α-aluminium oxide (R-3c), C-for-Al substitution, charge +2, spin 1/2, about C1 symmetry, nucleus: Al with 6 O at 1.86 to 2.02 Å, 2.02 Å from the atom with the most spin; DD-PBE0 on HSE06 geometries; ²⁷Al quadrupolar coupling constant: 4.36 MHz; N↑ − N↓ in the atom's Voronoi cell: -0.005 electrons
aluminum nitride (AlN), Al self-interstitial, charge 0, spin 1/2, about Cs symmetry, nucleus: Al with 4 N at 1.89 to 2.12 Å and 1 Al at 2.48 Å, 3.0 Å from the atom with the most spin, mean of 2 alike; r2SCAN on HSE06 geometries; ²⁷Al quadrupolar coupling constant: 11.9 MHz; N↑ − N↓ in the atom's Voronoi cell: 0.078 electrons